r²SCAN+rVV10 gives the hydroxylated (101) surface of α-cristobalite SiO2, initially with 4.9 single silanol groups nm⁻², after adsorbing 1.2 HF nm⁻² (cell area 1.63 nm²) (remark: from a provisional projection) an average F–Si ICOHP of added F bonded to 1 Si of -8.84 eV and an avg. F-Si bond order from ICOBI, added F on 1 Si of 0.65.
r²SCAN+rVV10 predicts that initially bare CoSi2(111), ending in a Si-Co-Si trilayer, after adsorbing 16.4 F per nm² (cell area 1.10 nm²) (remark: a rebuilt layer, which a real surface needn't reach; from a provisional projection; r2SCAN+rVV10's magnetism here may be an artefact) has an average F–Si ICOHP of added F bonded to 1 Si of -8.60 eV and an avg. F-Si bond order from ICOBI, added F on 1 Si of 0.66.